| Crystal | Symmetry | Case | Method | Remark | Result |
|---|---|---|---|---|---|
| TaN | Fm-3m | randomly placed N vacancies, 12.0 per 100 lattice sites, or 24% of the N sites, atoms at rest, averaged over directions | LDA + Kubo-Greenwood on PBEsol geometries | not checked against measurements; the perfect host distorts too; part may come from the host's own distortion | residual (zero-temperature) resistivity 144 uOhm cm; residual resistivity per unit defect concentration 12 μΩ cm per % of sites |
| HfN | Fm-3m | randomly placed C atoms on N sites, 5.8 per 100 lattice sites, or 12% of the N sites, atoms at rest, averaged over directions | LDA + Kubo-Greenwood on PBEsol geometries | not checked against measurements | residual (zero-temperature) resistivity 3.3 uOhm cm; residual resistivity per unit defect concentration 0.57 μΩ cm per % of sites |
| cubic tantalum(IV) carbide | Fm-3m, cubic | C lattice sites left vacant at random, 5.8 per 100 lattice sites, or 12% of the C sites, atoms at rest, averaged over directions | PBEsol + Kubo-Greenwood | not checked against measurements | residual (zero-temperature) resistivity 80.4 uOhm cm; residual resistivity per unit defect concentration 14 μΩ cm per % of sites |
| orthorhombic titanium monosilicide | Pnma, orthorhombic | anti-site disordering, long-range order parameter 0.90, where 1 is ordered and 0 random, atoms at rest, averaged over directions | r2SCAN + Kubo-Greenwood on PBEsol geometries | not checked against measurements; may be somewhat high, as the method gives the perfect crystal a resistivity too; the host has few or slow carriers, so it may be off severalfold; run without spin, though such a defect may be magnetic | residual (zero-temperature) resistivity 168 uOhm cm |